Within HISS, In5P3AsSb (Cm, No. 8) is found to have a calculated max. energy gap near EF of 0.906 eV and a calculated highest occupied to lowest unoccupied eigenvalue gap of 0.906 eV.

Within HSE06, V_Sc^0 (site 2 of 2) in Y2Sc4InN7 (R-3m, No. 166) (supercell size: 42 atoms) is found to have a calculated max. energy gap near EF of 1.556 eV, a calculated highest occupied to lowest unoccupied eigenvalue gap of 0.000 eV and a maximum site-projected spin moment of 0.274 μB.

Ga_Zn (next to 3 S and 1 Se) in Zn3S2Se (P6_3mc, No. 186) (1 of 24 replaced) was studied in r2SCAN+SOC, where its calculated max. energy gap near EF equals 1.443 eV and its calculated highest occupied to lowest unoccupied eigenvalue gap equals 0.000 eV.

Ca_Cd in chalcopyrite CdGeAs2 (1 of 10 replaced) was studied in LDA (remark: doubtful: the k-points may have missed a band edge, or a crossing of bands), where its calculated max. energy gap near EF equals 0.213 eV and its calculated highest occupied to lowest unoccupied eigenvalue gap equals 0.213 eV. Experiment gives undoped CdGeAs2 (I-42d) a band gap of 0.53 eV.

Te2Br (Pnma, No. 62) was studied in r2SCAN, where its calculated max. energy gap near EF equals 0.501 eV and its calculated highest occupied to lowest unoccupied eigenvalue gap equals 0.501 eV. Experiment gives Te2Br (phase not stated) a band gap of 0.6 eV (single crystal, electrical conductivity vs temperature).

Within GW (G0W0@r2SCAN), Hg3Zn3S4Se2 (Pmm2, No. 25) is found to have a calculated max. energy gap near EF of 0.800 eV and a calculated highest occupied to lowest unoccupied eigenvalue gap of 0.800 eV.

Within HSE06, Sn_Si in Ge5Si (P-6m2, No. 187) (1 of 8 replaced) is found to have a calculated max. energy gap near EF of 0.549 eV and a calculated highest occupied to lowest unoccupied eigenvalue gap of 0.549 eV.

Within PBEsol, ordered AlSb0.75P0.25 (P-43m, No. 215) is found to have a calculated max. energy gap near EF of 0.793 eV and a calculated highest occupied to lowest unoccupied eigenvalue gap of 0.793 eV.

Within r2SCAN, V_Be^0 (next to 3 S and 1 Se) in Be2Zn3S3Se2 (R3m, No. 160) (supercell size: 40 atoms) (remark: doubtful: the moment doesn't fit the electron count, so bands are partly filled on this k-mesh) is found to have a calculated max. energy gap near EF of 2.676 eV and a calculated highest occupied to lowest unoccupied eigenvalue gap of 0.000 eV.

Within HSE06, Sn substituting for Ga (site 6 of 7) in InGa7PSb7 (Cm) (1 in 14) is found to have a calculated max. energy gap near EF of 0.480 eV and a calculated highest occupied to lowest unoccupied eigenvalue gap of 0.000 eV.

N_S (6-fold site) in SrCuInS3 (Cmcm, No. 63) (1 of 18 replaced) was studied in RS-DDH (remark: doubtful: a hybrid seldom loses a moment, so this one has probably kept a false state from its start), where its calculated max. energy gap near EF equals 1.107 eV, its calculated highest occupied to lowest unoccupied eigenvalue gap equals 0.000 eV, its total spin magnetic moment of the cell equals 0.000 μB and its maximum site-projected spin moment equals 0.094 μB.

Within HSE06+D3(BJ), W2MoS5Te (P3m1, No. 156) is found to have a calculated max. energy gap near EF of 0.683 eV and a calculated highest occupied to lowest unoccupied eigenvalue gap of 0.683 eV.

chalcopyrite CuAlSe2 was studied in mBJ, where its calculated max. energy gap near EF equals 1.801 eV and its calculated highest occupied to lowest unoccupied eigenvalue gap equals 1.801 eV. In the lab, CuAlSe2 (I-42d) shows a band gap of 2.6 eV.

Within HSE06+D3(BJ), I substituting for Se (site 2 of 3) in monoclinic As2Se3 (P21/c) (1 in 24) (remark: doubtful) is found to have a calculated max. energy gap near EF of 0.932 eV. In the lab, undoped As2Se3 (monoclinic, P21/c) shows an optical gap of 2.0 eV (single crystal, 10 K, direct-transition fit to absorption edge).

Li_i^0 in Pb4S2SeTe (P-1, No. 2) (supercell size: 32 atoms) was studied in LAK, where its calculated max. energy gap near EF equals 1.078 eV and its calculated highest occupied to lowest unoccupied eigenvalue gap equals 0.000 eV.

Sn3PtS4Se4 (P3m1, No. 156) was studied in r2SCAN+rVV10, where its calculated max. energy gap near EF equals 0.678 eV and its calculated highest occupied to lowest unoccupied eigenvalue gap equals 0.678 eV.

A neutral Cr-on-Mg antisite in Mg2Cr3GaS8 (R-3m) (28-atom cell) was studied in r2SCAN (remark: not the ground state), where its calculated max. energy gap near EF equals 0.383 eV and its calculated highest occupied to lowest unoccupied eigenvalue gap equals 0.000 eV.

A neutral Ga interstitial in InCrGaF6 (C2) (27-atom cell) was studied in DD-RSH-CAM, where its calculated max. energy gap near EF equals 4.254 eV, its calculated highest occupied to lowest unoccupied eigenvalue gap equals 4.254 eV, its total spin magnetic moment of the cell equals 11 μB and its maximum site-projected spin moment equals 3.374 μB.

Within B3PW91, Te_Se (site 3 of 3) in TiSe3 (P2_1/m, No. 11) (1 of 24 replaced) (remark: doubtful) is found to have a calculated max. energy gap near EF of 0.735 eV and a calculated highest occupied to lowest unoccupied eigenvalue gap of 0.735 eV.

Within r2SCAN, KAg2FeV2O8 (P-3, No. 147) (remark: not the ground state) is found to have a calculated max. energy gap near EF of 1.581 eV and a calculated highest occupied to lowest unoccupied eigenvalue gap of 1.581 eV.

Within HSE06, CuBC4N4 (P-43m, No. 215) is found to have a calculated max. energy gap near EF of 4.829 eV and a calculated highest occupied to lowest unoccupied eigenvalue gap of 4.829 eV.

Within HLE16, V_Sc^0 (site 1 of 2) in YSc3Al2N6 (C2/m, No. 12) (supercell size: 36 atoms) is found to have a calculated max. energy gap near EF of 1.332 eV and a calculated highest occupied to lowest unoccupied eigenvalue gap of 0.000 eV.

Within HSE06, Ti_Ge (site 1 of 2) in GeS2 (Fdd2, No. 43) (1 of 12 replaced) is found to have a calculated max. energy gap near EF of 2.553 eV and a calculated highest occupied to lowest unoccupied eigenvalue gap of 2.553 eV. Experimentally, undoped GeS2 (amorphous) has an optical gap of 3.07 eV (298 K, Tauc gap).

Br_O (4-fold site) in bridgmanite (MgSiO3) (1 of 24 replaced) was studied in HSE06, where its calculated max. energy gap near EF equals 5.530 eV, its calculated highest occupied to lowest unoccupied eigenvalue gap equals 0.623 eV, its total spin magnetic moment of the cell equals 1 μB and its maximum site-projected spin moment equals 0.102 μB. When undoped MgSiO3 (enstatite, Pbca) is measured, the band gap is 8.8 eV (300 K, normal-incidence specular reflectance).